compound, space group, system, method, result
CaSc2Sn2, P4mm, at 8 GPa, DFT-PBEsol, volume change -19.20 %
CP2Sc2Zn2, P-6m2, -1.2% biaxial strain in the (0001) plane, PET-MAD-S 1.6 (machine-learned potential), volume per atom 16.6 Å3/atom